First-principles data

* Cu2GeS3 (Imm2), I_{S} center (next to 2 Cu and 2 Ge), 1 in 15: GGA-PBEsol density of states within about 0.4 eV of the Fermi energy 0.143 states/eV per atom
* ZnNbF6 (R-3), neutral F_{i} center, 32-atom cell: vdW-DF-C09 (remark: doubtful: the average over energy may be far from the value at the Fermi level itself, and can even change the other way) density of states within about 0.4 eV of the Fermi energy 0.830 states/eV per atom
* SnPbHgO2Cl2 (Cm): MS1 (remark: doubtful) hole effective mass mh* harmonically averaged over directions 1.650 m0
* Ti2InN MAX phase, Cr_{Ti} center, 1 in 16: HSE density of states within about 0.4 eV of the Fermi energy 0.394 states/eV per atom, DOS spin polarization near EF 5.22 %, total spin moment ms of the cell 1.708 μ_B, maximum site-projected spin moment 2.879 μ_B
* CuC2NH2Br, two-dimensional crystal: HSE calculated maximum bandgap in the neighbourhood of the Fermi energy 1.875 eV, calculated E_LUMO − E_HOMO 1.875 eV
* SrAuIn (Pnma), (100) surface plane, 11.5 Å film: GGA-PBEsol work function φ 3.84 eV
* La8SbP3Te4 (R-3m): mBEEF density of states within about 0.4 eV of the Fermi energy 0.445 states/eV per atom
* Ga3BP4 (P-4m2): DD-r²SCANH calculated maximum bandgap in the neighbourhood of the Fermi energy 1.428 eV, calculated E_LUMO − E_HOMO 1.428 eV
* Lu2Si2O7 (P41212), neutral Si vacancy, 44-atom cell: rSCAN calculated E_LUMO − E_HOMO 1.648 eV
* Ta3Mo (P21/m), (010) surface plane, 4.6 Å film: HSE work function φ 4.66 eV
* Sr2ZnSb2 (Ibam), Te_{Sb} center, 1 in 12: r²SCAN lattice constant a 6.897 Å, unit-cell edge length b 13.62 Å, c-axis lattice parameter 6.810 Å, ⟨d⟩ from the doped site to its 2 NNs 2.951 Å, relative variation of the volume per atom 0.049 %
* BaRhIn2 (Cmcm), (001) surface plane, 16.0 Å film: rMS-RPBEl (remark: doubtful: it includes the strain energy of another functional's geometry) γ_surf 0.75 J m⁻²